Calculated properties

[r²SCAN+rVV10] otherwise H-covered Si(110), band of the bend of SiH bonded to three Si (4 modes per cell) at the reacting site after the step SbH3(g) → SbH2* + H* (at two bonded surface atoms (bare Si and bare Si)), 1.3 nm² cell (remark: not checked against measurements; this method's intensities are noisy on Si and Ge, and weak ones by twofold or more; the product may have lower forms): out-of-plane IR intensity per cell = 2.1 km/mol
[rev-vdW-DF2] amorphous SiO2 surface with 4.1 OH groups per nm², band of the bend of OH bonded to Si (mixed with the Si-O stretch of OH bonded to Si; motion of the slab's own bonds; the 4th highest in wavenumber of 4 such; 3 modes per cell), computational cell 1.5 nm² in area (remark: not checked against measurements; one small patch, and a learned potential made the glass; less sure, as it couples to atoms that were held): out-of-plane IR intensity per cell = 120 km/mol